formula & case & theory & remark & log10 of the reactive uptake coefficient at 300 °C, excluding site blocking by the layer \\
\hline
cleavage reaction N$_2$H$_4$(a) → 2 NH$_2$(a) on the CH$_2$CHCH$_2$-covered Ir(111) facet (2.9 CH$_2$CHCH$_2$ per square nanometre) & 1.03 nm² cell & harmonic transition-state theory on r²SCAN+rVV10//rev-vdW-DF2 & the same calculation in rev-vdW-DF2 missed its lab check on clean surfaces' barriers; the layer rearranges into a higher form than its reference, and a lower one may exist; any barrier to entering the layer is left out & 0.0 \\
CH$_3$CH$_2$OH* → CH$_3$CHOH* + H* on Cp-precovered Mo(110) (2.3 Cp/nm²) & 1.75 nm² cell & harmonic transition-state theory on rev-vdW-DF2 & this method missed its lab check on clean surfaces' barriers; any barrier to entering the layer is left out & -4.0 \\
CH$_3$CH$_2$I(ads) → C$_2$H$_5$(ads) + I(ads) on Ru(0001) with 0.6 nm⁻² of preadsorbed para-cymene & 1.59 nm² cell, cymene: p-cymene & harmonic transition-state theory on RPBE//rev-vdW-DF2 & any barrier to entering the layer is left out & -6.1 \\
BH$_3$(ads) → BH$_2$(ads) + H(ads) on acetylacetonate-covered Rh(111) (1.9 ligands/nm²) & 1.57 nm² cell, acac: acetylacetonate & harmonic transition-state theory on rev-vdW-DF2 & this method missed its lab check on clean surfaces' barriers; any barrier to entering the layer is left out & 0.0 \\